| crystal | case | theory | remark | work function after adsorption [eV] |
|---|---|---|---|---|
| bare cubic TaN(100), distorted | intact adsorbed MoCl5, coverage 0.65 per nm² | r2SCAN on r2SCAN+rVV10 geometries | the thin slab distorts; the surface is metastable, as it has a lower form; may be in another magnetic state | 4.81 |
| bare Ir(111) slab | adsorbed product of the step OMe* → H2C=O* + H* (earlier: OMe is adsorbed alone), areal coverage of 0.98 per square nanometer | r2SCAN on r2SCAN+rVV10 geometries | the product may have lower forms | 5.28 |
| bare Ta(110) slab | reacted HF (split into F (on Ta) and H (on Ta)), areal coverage of 0.81 per square nanometer | r2SCAN on r2SCAN+rVV10 geometries | other products may be lower | 4.80 |